Crystal; Symmetry; System; Functional; Remark; Result
D022 Al3Nb(112) / 7.3 Cl atoms per nm² / D022 Al3Nb(112) junction; -; sequence given from the bottom, parallel close-packed rows, twinned leads; PBEsol + Landauer transport; "the same calculation in r2SCAN missed its lab check on sharp joins of pure metals; an idealized interface; sensitive to the cell, as the crystal has few channels"; "specific resistance 29.0 fΩ m²; mean electron reflection probability 75.8 %; Landauer conductance per area 0.02615 ×10¹⁵ S/m²"
bare TiN(100); -; "surface Ti atom (bonded to 5 N, and to Cl of the adsorbate; 0.1 Å below the adsorbate-free surface's top heavy atom) beside intact adsorbed SiMe3Cl, coverage 0.86 per nm²"; r2SCAN ΔSCF on r2SCAN+rVV10 geometries; "its lab check passed, but had no case like this; at best metastable, as a reacted form is lower"; "core-level Ti 2p3/2 binding-energy shift (relative to the substrate's own line) 0.09 eV; initial-state part of the Ti 2p3/2 shift (relative to the substrate's own line) 0.18 eV; final-state (screening) part of the Ti 2p3/2 shift (relative to the substrate's own line) -0.09 eV"
O vacancy with added S near the amorphous HfO2/amorphous InGa3Zn2O8 interface; -; 0.2 Å from interface 1 on the amorphous HfO2 side; HISS; "one site in one model; the glass itself may hold the carrier; includes a wider rearrangement of the stack; the same calculation in HSE06 missed its lab check"; transition level above valence band of amorphous InGa3Zn2O8 (+4/0) 3.26 eV
gaseous IrMe(CO); -; name: carbonyl(methyl)iridium; r2SCAN-D4//ωB97X-D3(BJ); not checked against measurements; "vertical ionization energy 8.04 eV; adiabatic ionization energy 8.04 eV; vertical electron affinity 0.88 eV; anion vertical detachment energy 2.65 eV"
atomic platinum on the Si-terminated (011) face of PtSi (axes b < a < c); -; 1.58 nm² of surface per periodic cell; rev-vdW-DF2; lies above a mixture of thinner and denser layers in rev-vdW-DF2; "work function (2.5 per nm²) 5.10 eV; mean Bader charge per adsorbate (2.5 per nm²) -0.69 e"
β-Si3N4(0001) (6.0 NH2/nm², 6.0 NH/nm²); -; "surface N atom (bonded to 2 Si, and to Al of the adsorbate; 1.5 Å below the adsorbate-free surface's top heavy atom) beside the adsorbed product of the step N-H* + AlMe2Cl → N-AlMeCl* + CH4, θ = 0.67 nm⁻²"; r2SCAN ΔSCF on r2SCAN+rVV10 geometries; "its lab check passed, but had no case like this; the product may have lower forms"; "core-level N 1s binding energy (from the vacuum level of the adsorbate-free surface, calibrated to one measured line) 399.96 eV; core-level N 1s binding-energy shift (relative to the substrate's own line) -0.46 eV; initial-state part of the N 1s shift (relative to the substrate's own line) -0.53 eV; final-state (screening) part of the N 1s shift (relative to the substrate's own line) 0.07 eV"
AlN; P63mc; cleavage through a sheet of interstitial H in the (10-10) plane, wurtzite structure, 3.24 H per nm² or 1 per 2 primitive cells of the plane, neutral cell, cut between atomic planes 1.79 Å apart, with Al and N outermost on both sides; r2SCAN; on a k-mesh that may miss the band edges; "calculated band gap (at a rigid opening of 0.25 Å) 1.65 eV; calculated band gap (at a rigid opening of 0.45 Å) 1.61 eV; calculated band gap (at a rigid opening of 0.65 Å) 1.52 eV; calculated band gap (at a rigid opening of 0.9 Å) 1.38 eV; calculated band gap (at a rigid opening of 1.4 Å) 1.16 eV; calculated band gap (at a rigid opening of 2.2 Å) 1.04 eV"
TiO2/SnO2 superlattice (rutile phase, (100) stacking); -; layer thicknesses of 3 and 3 cation planes, stress-free P2 structure; PBEsol; not checked against measurements; "lowest zone-center optical phonon (36-atom cell, no LO-TO splitting) 85 cm-1; highest zone-center optical phonon (36-atom cell, no LO-TO splitting) 802 cm-1"
magnesium-doped tetragonal HfO2 (space group P42/nmc) with Mg on 6.25% of its cation sites and compensating vacancies on 3.12% of its O sites; -; +2% biaxial strain relative to the polar phase's (111) plane, lowest-energy orientation for this phase, one Hf30Mg2O62 SQS cell; LDA; "not checked against measurements; the tetragonal cell is distorted, and is tetragonal only on average"; mean optical permittivity 5.00
gas-phase addition of H2 to OsO4 to form OsH(O)3(OH); -; -; ωB97X-D3(BJ); a species has a lower, rearranged form; Hirshfeld charge on the Os in the product 0.83 e
SiH2(NEt2)2 adsorbed on α-cristobalite SiO2(101) with 2.4 OSiMe3 and 2.4 OH per nm²; -; coverage 0.61 per nm², intact; rev-vdW-DF2//r2SCAN+rVV10; "not checked against measurements; one of several forms of this termination"; adsorption energy (negative if bound) -0.57 eV
4H-SiC; -; P substituting for Si complexed with the C self-interstitial (P_{Si}–C_{i}), 4H polytype, charge +1, spin 1, on the hexagonal site of Si, about Cs symmetry, nucleus: C with 1 C at 1.36 Å and 2 Si at 1.79 Å, part of the defect and with the most spin; HSE06; -; "isotropic ¹³C hyperfine coupling a 20.0 MHz; axial ¹³C hyperfine coupling b (A∥ = a + 2b) 27.6 MHz; net spin on the atom (in its Voronoi cell) 0.701 electrons; net s spin on the atom (in its PAW sphere) 0.018 electrons; net p spin on the atom (in its PAW sphere) 0.376 electrons"
H2O on clean Ru(10-10); -; intact molecule, surface coverage 1.09 nm^-2; r2SCAN+rVV10; -; "deformation energy of the surface 0.01 eV; deformation energy of the adsorbate 0.01 eV; interaction energy of the deformed adsorbate and surface -0.87 eV; nonlocal dispersion term of the adsorption energy -0.15 eV; zero-point energy change on adsorption 0.08 eV; highest harmonic wavenumber of the adsorbate 3794 cm-1"
Ti replacing Ni at the coincidence interface of NiAl(110) with O-terminated α-quartz SiO2(0001); -; one solute atom per 1.74 nm², with SiO2 strained 2.9% and 0.8% to fit a 15:8 surface-cell match at 30° rotation; r2SCAN; "this method missed its lab check; an idealized interface, with no sites tried inside the SiO2; the partner has distorted; the conductor would break within itself first; the fracture surfaces are metastable; the bare oxygen-rich face may have a lower form"; "Rice-Wang change in the work of separation per solute atom (negative if embrittling) (solute on the NiAl fracture surface) 0.13 eV; change in the work of separation per area (solute on the NiAl fracture surface) 0.01 J/m²"
amorphous In-Ga-Zn oxide (In:Ga:Zn = 2:2:1); -; "Zn atom (neighbours O at 1.92, 1.99, 2.00 and 2.01 Å; nearest metal Zn at 2.91 Å), defect-free, quenched sample 7"; LAK ΔSCF on r2SCAN geometries; "not checked against measurements; a learned potential made the glass"; core-level Zn 2p binding-energy shift (relative to its element's mean in the defect-free film) -0.44 eV
SiO2/Si(110); -; "Si atom (bonded to 1 O at 1.65 Å and 3 Si at 2.35 to 2.39 Å; 1.0 Å into the Si from the interface) in a stack"; r2SCAN ΔSCF on HSE06 geometries; "atoms' shifts narrowly missed their lab check; one small model of the interface; the frozen core made Si's shifts 12% too large in test molecules"; core-level Si 2p binding-energy shift (relative to the mean line inside the Si) 0.83 eV
Ne + Pb system (two neutral atoms in free space); -; lowest-energy state found, with respect to the isolated atoms; scalar-relativistic LDA; "not checked against measurements; lacks spin-orbit coupling, which matters here"; "interaction energy (1.5 Å apart) 11.28 eV; interaction energy (1.6 Å apart) 7.247 eV; interaction energy (1.8 Å apart) 2.946 eV; interaction energy (2 Å apart) 1.122 eV; interaction energy (2.2 Å apart) 0.356 eV; interaction energy (2.4 Å apart) 0.051 eV"
Pca2₁ HfO2 with 6.25% Sn on the cation sites; -; (111) film, in-plane biaxial strain -2%, a single quasi-random Hf30Sn2O64 configuration; LDA; not checked against measurements; "lattice constant a 5.141 Å; lattice constant b 4.939 Å; lattice constant c 4.966 Å"
Br + F dissociation channel of the isolated BrF molecule; -; -; ωB97M-V//ωB97X-D3(BJ); not checked against measurements; bond dissociation energy at 0 K 2.49 eV
an isolated pair of neutral V and Tl atoms; -; lowest electronic state found, relative to the separate atoms; scalar-relativistic CCSD(T); "not checked against measurements; lacks spin-orbit coupling, which matters here"; "interaction energy (1.6 Å apart) 16.94 eV; interaction energy (1.8 Å apart) 7.306 eV; interaction energy (2 Å apart) 2.682 eV; interaction energy (2.2 Å apart) 0.544 eV; interaction energy (2.4 Å apart) -0.575 eV"
InGaZnO4; P2/m; Li substituting for Zn complexed with Si substituting for Ga (Li_{Zn}–Si_{Ga}), Ga and Zn ordered in rows, charge 0, C1 symmetry, local vibrational mode: the 4th highest of 4; r2SCAN; its lab check passed, but had no case like this; "harmonic wavenumber 781 cm-1; harmonic wavenumber (³⁰Si in place of ²⁸Si at the defect's Si) 774 cm-1"
aluminum interstitial in amorphous Al2SiO5; -; charge q = +3, average of all cells; RPA on r2SCAN's orbitals; "not checked against measurements; a learned potential made the glass; a lower path may be missing; from 1 of 2 cells"; change from r2SCAN in the barrier to migrate 10 Å from its lowest site 0.07 eV
atomic I adsorbed on Si-terminated hexagonal MoSi2(10-11); -; -; detailed balance with unit sticking on r2SCAN+rVV10//rev-vdW-DF2; "the same calculation in rev-vdW-DF2 missed its lab check on binding energies; the surface itself rearranges"; "log10 of the desorption rate constant in s⁻¹ (200 °C) -15.2; log10 of the desorption rate constant in s⁻¹ (300 °C) -10.1; log10 of the desorption rate constant in s⁻¹ (400 °C) -6.5"
adsorbed Ta(CH3)3 on ε-TaN(10-11) (N termination); -; -; optB88-vdW//rev-vdW-DF2; the same calculation in rev-vdW-DF2 missed its lab check; formation energy (against Ta(s), CH4(g) and H2(g)) 0.37 eV